IrLi2Cl6 [R-3], two-dimensional structure, 1L / r²SCAN+rVV10 / work function: 7.1 eV
V3NbTe8 [R-3m], two-dimensional structure, 2 layers thick / r²SCAN+D3(BJ) (remark: doubtful: the cells may differ in a second way, such as a distortion that only some of them made, so their differences needn't come from the stated change) / work function: 5.0 eV
Zn2Zr3La2 (11-20) surface [R3m], slab thickness = 12.7 Å / r²SCAN+SOC / work function: 3.4 eV
GaNiTa (11-20) surface [P-6m2], slab thickness = 10.3 Å / optPBE-vdW / work function: 4.9 eV
Sn4Ni2Ca3 (010) surface [C2/m], slab thickness = 4.6 Å / GGA-PBEsol / work function: 3.7 eV
Pb2CdO2I2, F substituting for O in a sheet, 1 in 10 / DFT-LDA / work function: 3.4 eV
Ga5Au2, (001)-oriented film, around 10 Å in thickness, indices relative to the ordered structure's axes, outermost Au exchanged for Hg / HISS / work function: 4.3 eV
Sc3TaNb2C6 [C2/m], (010) surface, 14.3 Å film / HSE / work function: 3.8 eV